Computed values

formula	symmetry	system	functional	remark	result
an extra Ca atom in amorphous AlN	-	charge +2, mean over cells' lowest sites	r2SCAN meta-GGA	a learned potential made the glass	electrons lost by Ca according to Bader charge analysis 1.48 e; net magnetic moment (spin) 0 μ_B
fluorite CaF2	-	missing F atom, charge +1, atom: Ca with 7 F at 2.25 to 2.31 Å, 2.5 Å from the defect	r2SCAN meta-GGA	-	ground-state partial charge on calcium from Bader analysis 1.68 e; change in Ca Bader charge relative to the perfect crystal -0.01 e
single Ca atom on freestanding 1H-TaS2 monolayer with one S vacancy in the top S layer	-	where it lands from above	rev-vdW-DF2	-	electrons lost by Ca according to Bader charge analysis 1.46 e; Ca magnetic moment (Hirshfeld) 0.00 μ_B; net magnetic moment (spin) 0 μ_B; distance of closest approach between Ca and S atoms 2.59 angstrom; distance of closest approach between Ca and Ta atoms 3.55 angstrom
InP	F-43m	Ca on In's site at the intrinsic stacking fault on (111), charge -1	r²SCAN (VASP)	-	QTAIM charge of Ca in the site adjacent to the fault plane 1.4 e; minimum Ca–P separation for the site nearest the fault plane 2.734 angstrom; off-center displacement of Ca at the site closest to the fault plane 0.04 angstrom; Bader charge of Ca far from the fault 1.4 e; shortest Ca–P bond length far from the fault 2.730 angstrom; distance of the Ca atom from its ideal site in the bulk-like region far from the fault 0.02 angstrom
Cu	Fm-3m	Ca on Cu's site at the extrinsic stacking fault on (111)	r2SCAN meta-GGA	-	QTAIM charge of Ca in the site adjacent to the fault plane 1.19 e; shortest interatomic distance from Ca at the site adjacent to the fault plane (closest site) 2.645 angstrom; Bader charge of Ca far from the fault 1.20 e; nearest-neighbor distance of Ca far from the fault 2.645 angstrom; relaxation volume far from the fault 14.4 Å^3
one Ca atom on free-standing pristine monolayer InSe	-	where it lands	r²SCAN+rVV10	-	electrons lost by Ca according to Bader charge analysis 1.45 e; distance of closest approach between Ca and Se atoms 2.77 angstrom
an extra Ca atom in amorphous Al2O3	-	charge +2, mean over cells	r2SCAN meta-GGA	a learned potential made the glass	QTAIM charge of Ca at the transition state of migration 1.53 e; M_tot (migration transition state) 0 μ_B; shortest interatomic distance to Ca at the migration transition state 2.12 angstrom; glass strain energy at the top of the migration barrier 4.61 eV
interstitial Ca in a-C:H (36 at.% H)	-	charge +2, mean over cells' lowest sites	r2SCAN meta-GGA	the glass is a bond-switching model	electrons lost by Ca according to Bader charge analysis 1.51 e; net magnetic moment (spin) 0 μ_B
one Ca atom on free-standing monolayer 1H-MoSe2 with one Se vacancy in the upper face	-	where it lands from above	r²SCAN+rVV10	-	electrons lost by Ca according to Bader charge analysis 1.44 e; Ca magnetic moment (Hirshfeld) 0.16 μ_B; net magnetic moment (spin) 2 μ_B; distance of closest approach between Ca and Mo atoms 3.12 angstrom